Computed values

compound  case  method  remark  Zn 2p binding energy shift scatter (1σ, 11 sites where the selected atom is Zn) [eV]
non-crystalline In–Ga–Zn oxide with [In]:[Ga]:[Zn] = 1:1:2  metal with a share of the trapped electrons at interstitial H (charge -1; with two electrons trapped on metals)  r²SCAN ΔSCF  not checked against measurements; a learned potential made the glass; some sites may ionize in a larger cell; most sites include a lasting rearrangement of the glass; most sites are probably less stable than at charge +1  0.28